Simulation summary

Crystal  Space group  System  Functional  Result
Cs3La2PuS6  C2/m  -  r2SCAN+rVV10  electron mass (at 4° from the normal to the bc plane) 19 m_e; electron mass (along b) 29 m_e
Cd3 Mg1 O4  Pmmm  -  r2SCAN shifted to the HSE06 gap  refractive index at 589 nm (along a) 2.20; refractive index at 589 nm (along b) 2.26; refractive index at 589 nm (along c) 2.26
Cl2 H1 K3 O6 Pd1 S2  Cmc2_1  -  r2SCAN  distance to the next valence band 0.05 eV
SrY2S4  Pnma  -  r2SCAN  electron density of states mass 0.64 m_e; effective density of conduction states at 300 K 1.3e+19 per cm³; distance to the next conduction band 0.24 eV; hole mass 1.0 m_e; hole density of states mass 1.4 m_e; effective density of valence states at 300 K 4.4e+19 per cm³
Cu2 Rb2 S4 U1  C2/m  -  r2SCAN  electrons per atom (filled shells, Rb 4p) 6.0; band centre from the valence band top (filled shells, Rb 4p) -12.09 eV; electrons per atom (filled shells, Cu 3d) 9.7; band centre from the valence band top (filled shells, Cu 3d) -2.48 eV; electrons per atom (filled shells, U 6d) 2.4; electrons per atom (filled shells, U 5f) 2.9
La1 Se2 Sr1  R-3m  -  r2SCAN+rVV10  reflectance (450 nm) 10 %; reflectance (550 nm) 11 %; reflectance (633 nm) 17 %; reflectance (650 nm) 18 %
Ba4 Br4 Ir1  C2/m  -  r2SCAN+rVV10  absorption of a small sphere in water (400 to 700 nm) 7.6 μm²/μm³; absorption of a small sphere in water (700 to 1350 nm) 4.4 μm²/μm³
Ag2CuAsS4  I-4  -  r2SCAN  bulk modulus 64 GPa
Mg2 Mn1 Se4 Sr1  Cmcm  -  HSE06  calculated band gap 2.8 eV
Mn1 S2  P-3m1  -  r2SCAN+rVV10  distance to the next valence band of its spin 0.00 eV
Li1 O2 Ta1  P6_3/mmc  -  r2SCAN  mean Bader basin volume (Li) 2.9 Å³; mean Bader basin volume (Ta) 11.3 Å³; mean Bader basin volume (O) 11.9 Å³
Bi1 H1 O6 Se2  Cc  -  r2SCAN+rVV10  mean Bader basin volume (Bi) 18.8 Å³; mean Bader basin volume (H) 1.5 Å³; mean Bader basin volume (Se) 16.0 Å³; mean Bader basin volume (O) 14.8 Å³
Fe2 Fr1 Te3  Cmcm  -  r2SCAN+rVV10  calculated band gap 0.9 eV
Gd6H2C3O  C2/m  -  r2SCAN  calculated band gap 0.0 eV
SrPdZn2Si  Imm2  -  r2SCAN  width of hyperbolic range 0.00 eV; mean interband ε2 from 800 to 2500 nm 23
Au3 Ba2 Sb4 Sn1  P-4m2  -  r2SCAN+rVV10  reflectance (450 nm) 52 %; reflectance (550 nm) 52 %; reflectance (633 nm) 53 %; reflectance (650 nm) 53 %
Er4 Ge6 Ir7  Im-3m  -  r2SCAN  elastic constant (C11) 312 GPa; elastic constant (C12) 113 GPa; elastic constant (C44) 115 GPa
Ag1 Cs2 F6 Zn1  I4/mmm  -  r2SCAN  magnetic moment 0.0 μB per atom
Ir1 Pd2 Zn5  I4/mmm  Ir-193 Mossbauer data  r2SCAN  isomer shift against Ir metal (Ir) -0.79 mm/s
Cu1 La2 O6 Zn1  R-3  -  r2SCAN  site moments (Cu) 0.58 μB; site moments (O) 0.07 μB
Bi1 Fe2 Nb2 Sb1  Pm  -  HSE06  calculated least direct gap 1.63 eV; calculated band gap with spin-orbit coupling 1.31 eV; calculated least direct gap with spin-orbit coupling 1.59 eV
Nb2 Ru1 V1  P4/mmm  -  r2SCAN  quadrupole coupling size (V) 2.66 MHz; highest NQR line (V) 0.570 MHz; field gradient Vzz (Ru) 6.65 ×10²¹ V/m²; field gradient's asymmetry (Ru) 0.00; quadrupole coupling size (Ru) 74.0 MHz; highest NQR line (Ru) 22.2 MHz
Ga1 Ir2 Mg1 Sr2  Ibam  -  r2SCAN  unscreened plasma energy of free electrons 2.82 eV; least unscreened plasma energy over polarisations 1.63 eV; lowest plasmon 5.98 eV; sunlight absorbed by an opaque piece 43 %; daylight through a 10 nm film 25 %; width of hyperbolic range 0.00 eV
Ca7Ag2Au2  Imm2  -  r2SCAN  resistivity times mean free path along worst axis 23.1 ×10⁻¹⁶ Ω m²